1. α-cristobalite SiO$_2$(101) surface with 4.9 single silanols/nm², etch step (*O)Si(CH3)3 + HF(g) + NH3(g) → *OH + NH3(g) + SiF(CH3)3(g) (HF breaking the last Si-O back bond, with NH3 as the proton's relay), periodic slab with a lateral area of 1.63 nm²: r²SCAN+rVV10 (remark: other bonds change too; the saddle covers only a later part of the step; so low a frequency is only rough) TS imag. freq. (lower limit) 104 cm^-1